* monoclinic Ge7SSe2Te4 [Cm], neutral Ge-on-Se antisite (Ge_Se) (3-fold site), pure-element reservoirs, 42-atom supercell: HSE06 (remark: doubtful: it includes the strain energy of another functional's geometry) ΔE_f 1.71 eV
* orthorhombic ordered YSc2.5Ga0.5N4 [C222], neutral N vacancy (V_N) (next to 1 Ga, 4 Sc and 1 Y), pure-element reservoirs, 32-atom supercell: r²SCAN+D3(BJ) ΔE_f 3.26 eV
* monoclinic Mg3GeSi4N8 [C2], neutral Mg vacancy (V_Mg) (site 2 of 2), pure-element reservoirs, 32-atom supercell: r2SCAN ΔE_f 1.87 eV
* orthorhombic CoGeTe [Pbca], neutral Ge vacancy (V_Ge), pure-element reservoirs, 24-atom supercell: r²SCAN+rVV10 ΔE_f 2.19 eV
* monoclinic MgGaSnN3 [Cc], neutral Sn vacancy (V_Sn), pure-element reservoirs, 36-atom supercell: PET-OMat-S (machine-learned potential) ΔE_f 7.23 eV
* tetragonal ordered Ba0.75Sr0.25Mg [P4/mmm], neutral Mg vacancy (V_Mg) (14-fold site), pure-element reservoirs, 32-atom supercell: MACE-MPA-0 (machine-learned potential) ΔE_f 0.51 eV
* hexagonal SrRh4Ga6 [P-6m2], neutral interstitial Rh (Rh_i), pure-element reservoirs, 33-atom supercell: r2SCAN ΔE_f 1.51 eV
* rhombohedral Zr3N4 [R-3m], neutral N vacancy (V_N) (4-fold site), N-rich environment, 28 atoms per supercell: BEEF-vdW (remark: doubtful: it includes the strain energy of another functional's geometry) ΔE_f 2.03 eV
* tetragonal RbLiSe [P4/nmm], neutral H interstitial (H_i), pure-element reservoirs, 24-atom supercell: PBEsol+D3(BJ) (remark: doubtful: it includes the strain energy of another functional's geometry) ΔE_f 1.92 eV
* trigonal ordered LiBa0.5Ca0.5P [P-3m1], neutral P vacancy (V_P), pure-element reservoirs, 54-atom supercell: MACE-MPA-0 (machine-learned potential) ΔE_f 3.47 eV
* orthorhombic Sn3Ge3Si [Imm2], neutral interstitial Si (Si_i), pure-element reservoirs, 28-atom supercell: r2SCAN ΔE_f 2.54 eV
* triclinic Ga5Al2As2Sb5 [P1], neutral As-on-Sb antisite (As_Sb) (site 2 of 5), pure-element reservoirs, 28-atom supercell: SCAN (remark: doubtful: it includes the strain energy of another functional's geometry) ΔE_f -0.39 eV
* orthorhombic MgZnHfO4 [Imma], neutral Zn-on-Hf antisite (Zn_Hf), pure-element reservoirs, 28-atom supercell: PBEsol ΔE_f 9.35 eV
* hexagonal Sc4GaC2Sb [P-6m2], neutral Sb vacancy (V_Sb), pure-element reservoirs, 32-atom supercell: MS1 (remark: doubtful: it includes the strain energy of another functional's geometry) ΔE_f 1.61 eV
* trigonal NbCoTe2 [P3m1], neutral Nb vacancy (V_Nb), pure-element reservoirs, 36-atom supercell: PBEsol (remark: doubtful: it includes the strain energy of another functional's geometry) ΔE_f 3.17 eV
* monoclinic ordered In0.6Al0.4Sb [Cm], neutral Sb vacancy (V_Sb) (site 2 of 5), pure-element reservoirs, 30-atom supercell: HSE06 (remark: doubtful: it includes the strain energy of another functional's geometry) ΔE_f 2.98 eV
* triclinic Pb3CdSn3Te7 [P1], neutral Te vacancy (V_Te) (site 7 of 7), pure-element reservoirs, 28-atom supercell: r2SCAN ΔE_f 2.21 eV
* Hf4ZnN2 [P21/m], neutral Zn vacancy, 28-atom cell, from the pure elements: HSE06 (remark: doubtful: it includes the strain energy of another functional's geometry) ΔE_f 1.39 eV
* trigonal Pb6S2Se3Te [P3m1], neutral Pb vacancy (V_Pb) (site 6 of 6), pure-element reservoirs, 36-atom supercell: SCAN (remark: doubtful: it includes the strain energy of another functional's geometry) ΔE_f 2.27 eV
* monoclinic AgSn2Sb3 [Cc], neutral Ag-on-Sn antisite (Ag_Sn) (site 2 of 2), pure-element reservoirs, 36-atom supercell: HSE06 (remark: doubtful: it includes the strain energy of another functional's geometry) ΔE_f 1.10 eV
* tetragonal Ta2NbSb [P4_2/mmc], neutral Ta-on-Nb antisite (Ta_Nb), pure-element reservoirs, 32-atom supercell: rev-vdW-DF2 (remark: doubtful: it includes the strain energy of another functional's geometry) ΔE_f 0.26 eV
* trigonal Pt2BiTe3 [P-3m1], neutral Te vacancy (V_Te), pure-element reservoirs, 36-atom supercell: SevenNet-l3i5 (machine-learned potential) ΔE_f 1.51 eV
* rhombohedral TiZrCN [R3m], neutral C vacancy (V_C), pure-element reservoirs, 28-atom supercell: r2SCAN ΔE_f 1.53 eV
* tetragonal Nb8Rh [I4/mmm], neutral Nb vacancy (V_Nb) (next to 13 Nb and 1 Rh), Rh-rich environment, 27 atoms per supercell: PBEsol ΔE_f 3.10 eV